## Sn5SiGe6 (#156), substitutional antimony impurity at the tin site (site 4 of 5), doped with 6.67% antimony
rev-vdW-DF2 results
calculated HOMO-LUMO energy gap ΔE_HL: 0.000 eV

## InAlN2 (Cm)
GGA-PBEsol results
a: 12.12 Å
unit-cell parameter b: 3.307 Å
c: 5.771 Å
β angle of the conventional unit cell: 117.7 deg

## Hf3ZrN4Cl4 (#8), two-dimensional crystal, 2-layer stack
optB88-vdW results
directionally averaged hole effective mass (harmonic mean): 2.282 m_0

## 1T-titanium diselenide, at a (0001) biaxial strain of -3.6%
PBE+D3(BJ) results
average DOS within approximately ±0.4 eV of the Fermi level: 0.354 states/eV per atom

## VAl (#187), neutral aluminum-on-vanadium antisite defect, periodic cell with 36 atoms
GGA-PBE results
average DOS within approximately ±0.4 eV of the Fermi level: 0.805 states/eV per atom

## kesterite-type CZTS
RPBE results
calculated maximum bandgap in the neighbourhood of the Fermi energy: 0.575 eV
calculated HOMO-LUMO energy gap ΔE_HL: 0.128 eV

## CsGaS2-mC16, (001) facet, 11.1 Å thick layer
PBE+D3(BJ) results
calculated E_g: 2.63 eV

## NiTeSe (#156), (11-20) facet, 3.7 Å thick layer
r2SCAN+rVV10 results
ionization energy: 4.46 eV

## TaW3Si8 (#65), (010) facet, 3.9 Å thick layer
GGA-PBEsol results
work function: 4.48 eV

## InGa2P3 (#44), (010) facet, 11.8 Å thick layer
GGA-PBEsol results
EA: 4.47 eV

## ZrTiS2Se2 (#156), substitutional arsenic impurity at the selenium site (next to 3 Ti), doped with 25% arsenic
LDA (VWN) results
calculated HOMO-LUMO energy gap ΔE_HL: 0.000 eV

## SnGe5Si2 (#156), substitutional antimony impurity at the tin site, 1 out of 4
r²SCAN results
substitutional energy: 0.53 eV